Formula  Symmetry  Functional  Result
triclinic C14H12N2O4SZn  P-1  r²SCAN+rVV10  V/N 9.4 A^3/atom
FrAuBr2Cl  I4/mmm  r²SCAN+rVV10  electron effective mass 0.18 m0
LiFeN  Pnma  r2SCAN  mean Fe spin magnetic moment including the spin polarization it induces 3.16 Bohr magnetons
orthorhombic CeAl2CmO6  Imm2  r²SCAN+U  theoretical VBM–CBM gap 1.94 eV
orthorhombic Tl3AsSe4  Pnma  r²SCAN+rVV10  electric field gradient V_zz at As -1.06 ×10²¹ V/m²; EFG asymmetry parameter η at the As site 0.49; modulus of the arsenic nuclear quadrupole coupling e²Qq/h 7.98 MHz; highest NQR transition frequency for As 4.15 MHz
SrCa2MgBr8  P2/m  HSE06  theoretical E_g (direct) 5.31 eV; theoretical band gap including spin-orbit coupling 5.17 eV; theoretical minimum direct band gap with spin-orbit coupling 5.17 eV
cubic Ga2PtLi  Fm-3m  r2SCAN  theoretical VBM–CBM gap 0.00 eV
tetragonal In5YSr4  P4/mmm  r2SCAN  real part of the dielectric function at 633 nm -7.2; imaginary part of the relative permittivity at 633 nm 15